Simulation summary

Q: What does r²SCAN give for AlAgSO₅ in C2/c, No. 15?
A: The ⟨dNN⟩ (Al site, 2-fold coordination) is 1.749 angstrom.

Q: What does PET-MAD-S 1.6 (machine-learned potential) give for ZnCd₂HgTe₄ in I4̄, No. 82?
A: The Hill-averaged shear modulus GH is 15.73 GPa, the isotropic Young's modulus in the Voigt–Reuss–Hill (VRH) scheme is 41.79 GPa, the elastic tensor component C11 is 53.37 GPa, the elastic tensor component C12 is 34.04 GPa, the elastic tensor component C13 is 34.34 GPa and the elastic tensor component C33 is 53.02 GPa.

Task: estimate the PBEsol+D3(BJ) result for orthorhombic SiS2 in Ibam (-2.25% uniaxial strain along [010], other dimensions held) (remark: doubtful: it relaxed to a cell whose proportions differ from the given one's by over 8%).
Answer: strain energy 0.903 meV/atom and σ (uniaxial, tension positive) -0.448 GPa

Task: estimate the r²SCAN result for cubic strontium difluoride (Pnma symmetry before optimization) (remark: doubtful: a label or description may not fit the structure that was computed).
Answer: energy difference ΔE with respect to the fluorite structure -0.09 meV/atom

Q: What does r²SCAN give for Cd₂Pt in Fm3̄m, No. 225?
A: The density of states within about 0.2 eV of the Fermi energy is 0.290 states/eV per atom and the mean Fermi velocity ⟨vF⟩ is 11.20 10⁵ m/s.

Task: estimate the r²SCAN+D3(BJ)-ATM result for Zn₃Cd₃S₂Se₄ in P3m1, No. 156 (uniaxially strained by -1.6% along [11̄00]).
Answer: strain energy 1.102 meV/atom and σ (uniaxial, tension positive) -0.899 GPa

Q: What does HSE06 give for Ca6ZrSe8 in Fm-3m?
A: The length of lattice vector a is 11.80 angstrom, the theoretical density is 3.899 g/cm3, the ⟨dNN⟩ is 2.845 angstrom, the shortest bond length from Ca to its first coordination sphere is 2.949 angstrom and the maximum distance from Ca to its first-shell neighbors is 2.957 angstrom.

Task: estimate the MACE-MPA-0 (machine-learned potential) result for NiPtRu₂ in Cmmm, No. 65.
Answer: Hill-averaged shear modulus GH 134.3 GPa, isotropic Young's modulus in the Voigt–Reuss–Hill (VRH) scheme 347.4 GPa, Poisson's ratio (Voigt–Reuss–Hill average) 0.293, isotropic aggregate VP 5.768 km s⁻¹, transverse elastic wave velocity in the polycrystal 3.120 km s⁻¹ and Debye temperature from elastic constants 433.1 K

Q: What does MS-PBEl give for ScNaS2 in R-3m?
A: The cell volume per atom is 20.6 Å^3/atom.

Q: What does r²SCAN give for CdSrF₄ in I4₁/a, No. 88?
A: The cell volume per atom is 14.6 Å^3/atom.

Task: estimate the vdW-DF2 result for AuAgIr₂Lu₄C₂ in I4/mmm, No. 139.
Answer: cell volume per atom 19.7 Å^3/atom

Q: What does rev-vdW-DF2 give for BSeF in P3m1, No. 156?
A: The lowest q = 0 optical phonon frequency ν_opt (minus sign if imaginary) is 203.6 cm-1, the average κL at 300 K is 15.31 W/m·K, the phonon thermal conductivity perpendicular to the c-axis at 300 K is 22.12 W/m·K and the mean κ_lat of the monoisotopic crystal at T = 300 K is 15.74 W/m·K.

Q: What does MACE-MPA-0 (machine-learned potential) give for RhBaGe₃ in Fmm2, No. 42?
A: The cell volume per atom is 21.9 Å^3/atom.

Task: estimate the r²SCAN+D3(BJ)-ATM result for elpasolite caesium silver bismuth chloride (-2.4% biaxial strain in (001), no Poisson relaxation).
Answer: static εr 9.6

Q: What does LDA give for BaO in P63/mmc?
A: The lowest q = 0 optical phonon frequency ν_opt (minus sign if imaginary) is 75.61 cm-1.

Q: What does PBEsol give for HfScO in P4/nmm, No. 129?
A: The bulk resistivity at room temperature is 46.3 uOhm cm.

Q: What does SevenNet-l3i5 (machine-learned potential) give for Al₂MnSi in P6₃/mmc, No. 194 (remark: without LO-TO splitting)?
A: The highest optical phonon frequency at Γ is 354 cm-1.

Task: estimate the LDA result for Sn2C in I-4m2.
Answer: density of states within about 0.2 eV of the Fermi energy 0.368 states/eV per atom

Task: estimate the PET-OMAD-S (machine-learned potential) result for YMg₂Si₂ in P4/mmm, No. 123 (biaxial ε∥ = -1.6%, (001) plane) (remark: without LO-TO splitting).
Answer: highest optical phonon frequency at Γ 485 cm-1

Q: What does r²SCAN give for strontium acetylide-II in C2/c, No. 15?
A: The lowest q = 0 optical phonon frequency ν_opt (minus sign if imaginary) is 69.10 cm-1.

Task: estimate the SevenNet-0 (machine-learned potential) result for BeBa₃N₂O in P4/mmm, No. 123.
Answer: Hill-averaged shear modulus GH 15.55 GPa, isotropic Young's modulus in the Voigt–Reuss–Hill (VRH) scheme 43.14 GPa, elastic tensor component C11 93.35 GPa, elastic tensor component C12 43.53 GPa, elastic tensor component C13 49.07 GPa and elastic tensor component C33 106.3 GPa

Task: estimate the SG4 result for NiPd₂Sc₃ in P4/mmm, No. 123.
Answer: density of states within about 0.2 eV of the Fermi energy 0.622 states/eV per atom

Q: What does r²SCAN give for Zn₃Mg₂SSe₄ in Cm, No. 8?
A: The harmonic average of the effective mass of holes over crystal directions is 0.444 m₀.

Task: estimate the rSCAN result for Al2NP in R3m (-1.5% biaxial strain in the (0001) plane).
Answer: strain energy 5.751 meV/atom and average in-plane stress (σxx + σyy)/2 (tensile > 0) -4.129 GPa

Task: estimate the PET-OMAD-S (machine-learned potential) result for Mg₂PI in R3m, No. 160.
Answer: formation energy from the elements -0.77 eV atom⁻¹

Task: estimate the r²SCANh result for Ga3Al2As3P2 in Cm (+2.25% shear strain between [001] and [010]).
Answer: calculated Eg^dir 2.223 eV

Q: What does MACE-MPA-0 (machine-learned potential) give for GaAl₃Ag₄Sc₄ in Imm2, No. 44?
A: The formation energy from the elements is -0.40 eV atom⁻¹.

Task: estimate the HISS result for Zn₂Cd₂MgS₅ in Imm2, No. 44.
Answer: calculated band gap Eg 3.33 eV

Task: estimate the PET-MAD-S 1.6 (machine-learned potential) result for Al₆ZnCa₂ in C2/m, No. 12.
Answer: cell volume per atom 20.0 Å^3/atom

Q: What does r²SCAN+D3(BJ) give for TiZrTe₄Br₄ in C2, No. 5?
A: The average Te-site bond length (first coordination sphere) is 2.669 angstrom.

Task: estimate the r²SCAN result for AuK₂I in Fm3̄m, No. 225.
Answer: calculated band gap Eg 2.86 eV

Q: What does r²SCAN give for L10 manganese aluminum (biaxial ε∥ = -0.8%, (110) plane)?
A: The length of lattice vector a is 2.712 angstrom, the lattice parameter c is 3.623 angstrom, the theoretical density is 5.105 g/cm3, the ⟨dNN⟩ is 2.628 angstrom, the shortest bond length from Al to its first coordination sphere is 2.628 angstrom and the maximum distance from Al to its first-shell neighbors is 2.712 angstrom.
Experimentally, unstrained MnAl (τ (L1_0), P4/mmm) has a density of 5.2 g/cm³. Experimentally, unstrained MnAl (τ, tetragonally distorted CsCl type, P4/mmm) has a = 2.77, c = 3.54 Å.